Calculations on the fluorine-on-oxygen substitutional defect in InGaZnO4 (amorphous, low density, 5.24 g/cm³) (at an O site originally bonded to Ga at 1.82 Å, In at 2.15 Å, In at 2.19 Å) with r2SCAN (remark: a learned potential made the glass; not checked against measurements; one site in one model) yield a reaction energy ΔE for V_O (charge 0) + ½F2 → filled site (charge +1) with E_F at the conduction band minimum (negative if favourable) of -5.09 eV and a reaction energy ΔE for V_O (charge +2) + ½F2 → filled site (charge +1) with E_F at the conduction band minimum (negative if favourable) of -5.58 eV.

With HSE06-D3(BJ)//r2SCAN+rVV10, we obtain for the reaction GeH2(g) + Cl* → GeH2Cl* (insertion in a surface bond) at a surface Ge atom next to Si on Cl-passivated Si(001)-(2×1) (2.36 nm² cell) (remark: not checked against measurements) an energy of adsorption before reaction, with negative values for bound states of -0.65 eV and a reaction energy relative to the separated reactants of -2.26 eV.

With HSE06, we obtain for B in an interstitial position (B_{i}) in hexagonal MoTe2 (remark: a lower state may be missing; this method missed its lab check) a highest stable charge state of 1 e and a lower end of the stable charge-state range of -1 e.

With r2SCAN, we obtain for a Ga atom (neighbours O at 1.80, 1.82, 1.83 and 1.93 Å; nearest metal Zn at 3.00 Å; 4.48 Å from the defect) at an O vacancy (charge +1; the missing O was bonded to 5 Zn; nearest metals Zn at 2.2 Å, Zn at 2.2 Å, Zn at 2.3 Å, Zn at 2.4 Å and Zn at 2.7 Å) in amorphous Ga-Zn oxide (Ga:Zn = 1:5) (remark: not checked against measurements; a learned potential made the glass; it may ionize in a larger cell; this method's Ga and In couplings were 30 to 70% too small in two measured radicals; the isotropic part lacks core polarization; this form is never the stable one in HSE06) a ⁶⁹Ga Fermi-contact hyperfine constant of 50.6 MHz, a principal ⁶⁹Ga hyperfine coupling constant of smallest magnitude of 47.6 MHz, a principal ⁶⁹Ga hyperfine coupling constant of intermediate magnitude of 48.0 MHz and a principal ⁶⁹Ga hyperfine coupling constant of largest magnitude of 56.2 MHz.